## chalcopyrite CuInTe<sub>2</sub>
r2SCAN meta-GGA results
ΔH<sub>f</sub>: -0.4 eV/atom
observed: formation enthalpy = -0.2775 eV/atom

## orthorhombic TlIn<sub>2</sub>GaTe<sub>4</sub> (space group No. 23)
r2SCAN meta-GGA results
ΔH<sub>f</sub>: -0.4 eV/atom

## Pm2YSi2 (space group P4/mbm)
r2SCAN meta-GGA results
ΔH<sub>f</sub>: -0.8 eV/atom

## PrPd₂As₂ (space group I4/mmm)
r2SCAN meta-GGA results
ΔH<sub>f</sub>: -0.9 eV/atom

## cubic Dy<sub>2</sub>FeGa<sub>6</sub> (space group No. 225)
r2SCAN meta-GGA results
ΔH<sub>f</sub>: -0.5 eV/atom

## tetragonal ordered AgIn<sub>0.5</sub>Ga<sub>0.5</sub>Te<sub>2</sub> (space group No. 82)
r2SCAN meta-GGA results
ΔH<sub>f</sub>: -0.4 eV/atom

## tetragonal BaTa<sub>2</sub>Nb<sub>2</sub>O<sub>6</sub> (space group No. 123)
r2SCAN meta-GGA results
ΔH<sub>f</sub>: -2.7 eV/atom

## Sc5O2 (space group C2/m)
DFT (PBEsol) results
ΔH<sub>f</sub>: -1.7 eV/atom

## monoclinic Ca<sub>3</sub>Al<sub>2</sub>As<sub>4</sub> (space group No. 15)
r2SCAN meta-GGA results
ΔH<sub>f</sub>: -1.1 eV/atom

## tetragonal LiCu<sub>4</sub> (space group No. 87)
r2SCAN meta-GGA results
ΔH<sub>f</sub>: 0.0 eV/atom

## tetragonal Ba<sub>2</sub>TaO<sub>4</sub> (space group No. 139)
r2SCAN meta-GGA results
ΔH<sub>f</sub>: -3.1 eV/atom

## rhombohedral ordered MgTe<sub>0.5</sub>Se<sub>0.5</sub> (space group No. 160)
r2SCAN+rVV10 results
ΔH<sub>f</sub>: -1.2 eV/atom